First-principles data

formula & space group & system & method & remark & result \\
\hline
ordered Ba0.75Ca0.25 & No. 187 & - & HISS & doubtful & mean Fermi velocity 2.042 10⁵ m/s \\
VPd & No. 129 & - & r2SCAN meta-GGA & doubtful & mean Fermi velocity 2.335 10⁵ m/s; Drude plasma energy (along c) 3.505 eV \\
LaPt3 & No. 221 & lattice fixed to that of LaSn3 & rSCAN & doubtful & mean Fermi velocity 3.917 10⁵ m/s \\
In3Ge & No. 139 & - & r2SCAN meta-GGA & - & mean Fermi velocity 11.09 10⁵ m/s; Drude plasma energy (mean over directions) 9.715 eV; Drude plasma energy (in the basal plane) 9.325 eV; Drude plasma energy (along c) 10.45 eV; resistivity times mean free path, ρλ (mean over directions) 7.172 10⁻¹⁶ Ω m²; resistivity times mean free path, ρλ (in the basal plane) 7.563 10⁻¹⁶ Ω m² \\
SrPdGa & No. 187 & - & r2SCAN meta-GGA & doubtful & mean Fermi velocity 5.478 10⁵ m/s \\
CaMgLaAg & No. 99 & - & WC & doubtful & mean Fermi velocity 3.253 10⁵ m/s \\
Au3Zn & Pm-3m & - & DFT-LDA & doubtful & mean Fermi velocity 10.27 10⁵ m/s \\
Ca3Cd & No. 221 & - & HISS & doubtful & mean Fermi velocity 5.153 10⁵ m/s \\
AuPd2Zn & P4/mmm & - & rMS-RPBEl & doubtful & mean Fermi velocity 4.815 10⁵ m/s \\
TaAu & No. 11 & lattice fixed to that of VAu & r2SCAN+SOC & - & mean Fermi velocity 5.473 10⁵ m/s \\
AgIn & No. 129 & - & DFT (PBEsol) & doubtful & mean Fermi velocity 10.34 10⁵ m/s \\
alpha-Ta2C & P-3m1 & - & rSCAN & doubtful & mean Fermi velocity 4.509 10⁵ m/s \\
MgSn & No. 187 & lattice fixed to that of InSn & MS2 & doubtful & mean Fermi velocity 12.72 10⁵ m/s \\
Al (aluminum) & No. 139 & - & DFT (PBEsol) & doubtful & mean Fermi velocity 14.79 10⁵ m/s \\
TiTaMoAl & F-43m & - & HSE03 & doubtful & mean Fermi velocity 2.672 10⁵ m/s \\
AgSc2In & P4/mmm & - & HSE12 & doubtful & mean Fermi velocity 6.059 10⁵ m/s \\